DFT results

Calculations on triclinic P₄O₇S (P-1) with r²SCAN+rVV10 yield an atomic volume of 15.0 Å^3/atom.